DFT results

RuAl (space group #221), vacancy-mediated Nb diffusion, Nb substituting for Ru together with an Ru vacancy as the initial state, whose lowest-energy solute-vacancy complex places Nb on an Al site
functional: PBEsol on r²SCAN geometries
remark: the same calculation in r2SCAN missed its lab check; an upper bound
activation energy of diffusion at a fixed vacancy concentration: 2.25 eV

HfN (space group #225), vacancy-mediated Sb diffusion, occupying the Hf lattice site, associated with a missing Hf atom
functional: r2SCAN
remark: this method missed its lab check
activation energy of diffusion at a fixed vacancy concentration: 3.90 eV

Ni2Si (space group #62), vacancy-mediated Nb diffusion, substitutional on the Ni site, paired with a Ni vacancy, b < a < c setting
functional: r2SCAN
remark: this method missed its lab check
activation energy of diffusion at a fixed vacancy concentration: 1.57 eV

IrO2 (space group #136), vacancy-mediated La diffusion, occupying the Ir lattice site, associated with a missing Ir atom
functional: PBEsol on r²SCAN geometries
remark: the same calculation in r2SCAN missed its lab check; a structure wasn't relaxed in its final electronic state
activation energy of diffusion at a fixed vacancy concentration: 3.47 eV

Ta2AlC (space group #194), vacancy-mediated Ti diffusion, Ti substituting for Al together with an Al vacancy as the initial state, whose lowest-energy solute-vacancy complex places Ti on an Ta site
functional: r2SCAN
remark: this method missed its lab check
activation energy of diffusion at a fixed vacancy concentration: 1.22 eV

V2N (space group #162), vacancy-mediated Ir diffusion, occupying the V lattice site, associated with a missing V atom
functional: optB86b-vdW on r²SCAN geometries
remark: the same calculation in r2SCAN missed its lab check
activation energy of diffusion at a fixed vacancy concentration: 2.14 eV

Mo2C (space group Pbcn), Au migration by the vacancy mechanism, on Mo's site, paired with a vacancy of Mo, axes a < c < b
functional: optB86b-vdW on r²SCAN geometries
remark: the same calculation in r2SCAN missed its lab check
activation energy of diffusion at a fixed vacancy concentration: 2.35 eV

RuTi (space group #221), vacancy-mediated Os diffusion, occupying the Ti lattice site, associated with a missing Ti atom
functional: optB86b-vdW on r²SCAN geometries
remark: the same calculation in r2SCAN missed its lab check; may not be converged with the cell's size; an upper bound
activation energy of diffusion at a fixed vacancy concentration: 2.71 eV

Pd2Si (space group #189), vacancy-mediated Li diffusion, occupying the Pd lattice site, associated with a missing Pd atom
functional: PBEsol on r²SCAN geometries
remark: the same calculation in r2SCAN missed its lab check; the whole cell distorts, so it may depend on the cell's size
activation energy of diffusion at a fixed vacancy concentration: 1.42 eV

NbN (space group #187), vacancy-mediated Li diffusion, occupying the Nb lattice site, associated with a missing Nb atom
functional: PBEsol on r²SCAN geometries
remark: the same calculation in r2SCAN missed its lab check
activation energy of diffusion at a fixed vacancy concentration: 1.71 eV

TaB2 (space group #191), vacancy-mediated Au diffusion, occupying the Ta lattice site, associated with a missing Ta atom
functional: PBEsol on r²SCAN geometries
remark: the same calculation in r2SCAN missed its lab check
activation energy of diffusion at a fixed vacancy concentration: 4.97 eV

TiC (space group #225), vacancy-mediated Sc diffusion, occupying the Ti lattice site, associated with a missing Ti atom
functional: r2SCAN
remark: this method missed its lab check; an upper bound; a lower path may be missing
activation energy of diffusion at a fixed vacancy concentration: 5.67 eV

RhAl (space group #221), vacancy-mediated Pd diffusion, occupying the Rh lattice site, associated with a missing Rh atom
functional: RPBE on r²SCAN geometries
remark: the same calculation in r2SCAN missed its lab check; an upper bound
activation energy of diffusion at a fixed vacancy concentration: 3.01 eV

TaC (space group Fm-3m), Ca migration by the vacancy mechanism, on Ta's site, paired with a vacancy of Ta
functional: optB86b-vdW on r²SCAN geometries
remark: the same calculation in r2SCAN missed its lab check; a saddle isn't fully relaxed
activation energy of diffusion at a fixed vacancy concentration: 5.66 eV

NbC (space group #225), vacancy-mediated Ge diffusion, occupying the Nb lattice site, associated with a missing Nb atom
functional: optB86b-vdW on r²SCAN geometries
remark: the same calculation in r2SCAN missed its lab check
activation energy of diffusion at a fixed vacancy concentration: 4.33 eV

Ti2CN (space group I41/amd), Be migration by the vacancy mechanism, an ordered alloy, on Ti's site, paired with a vacancy of Ti
functional: r2SCAN
remark: this method missed its lab check
activation energy of diffusion at a fixed vacancy concentration: 3.40 eV